PBE predicts that a C-on-N substitution (next to 3 Ga and 1 In) in ordered In$_{0.4}$Ga$_{0.2}$Al$_{0.4}$N (R3m, rhombohedral) (site fraction 1/15) has an a-axis lattice constant of 3.306 Å, a c of 41.23 Å, a doped-site bond distance d$_{avg}$, averaged over the 4 nearest neighbours of 2.050 Å and a change in cell volume per atom of 0.445 %. r²SCAN predicts that a Si-on-In substitution in InGa$_2$P$_3$ (I$\bar{4}$m2, tetragonal) (site fraction 1/5) has an a-axis lattice constant of 3.928 Å, a c of 16.75 Å, a doped-site bond distance d$_{avg}$, averaged over the 4 nearest neighbours of 2.283 Å and a change in cell volume per atom of -2.051 %.